crystal; case; method; remark; C_Q (e²qQ/h) of ⁷¹Ga [MHz]
amorphous In-Ga oxide (In:Ga = 1:2); "Ga atom (bonded to 5 O; 3.39 Å from the defect) at an O vacancy (charge 0; the missing O was bonded to 2 In and 1 Ga; nearest metals Ga at 1.5 Å, In at 1.8 Å, In at 2.3 Å, Ga at 3.4 Å and Ga at 3.4 Å)"; LAK on r2SCAN geometries; "such values missed their lab check; a learned potential made the glass"; 22.7